According to r²SCAN, a carbon substitutional on zinc (C_Zn) in sphalerite zinc(II) selenide (remark: this charge state isn't settled) has a C–Se nearest-neighbour bond length for charge -2 of 1.80 Å and a Δr(C) from the lattice site, q = -2 of 2.84 Å.
According to r²SCAN, C on Se's site in MgZn3Se4 (P-43m) (an ordered alloy) has a C–Se nearest-neighbour bond length for charge +3 of 1.95 Å, a Δr(C) from the lattice site, q = +3 of 2.62 Å, a C–Se nearest-neighbour bond length for charge +1 of 1.97 Å, a Δr(C) from the lattice site, q = +1 of 1.29 Å, a C–Zn nearest-neighbour bond length for charge 0 of 2.01 Å and a Δr(C) from the lattice site, q = 0 of 0.13 Å.
At the r2SCAN+rVV10 level, a carbon substitutional on magnesium (C_Mg) in MgSe2Zn (P-4m2, #115) (ordered alloy) (remark: this charge state isn't settled) shows a C–Se nearest-neighbour bond length for charge -2 of 1.82 Å and a Δr(C) from the lattice site, q = -2 of 3.00 Å.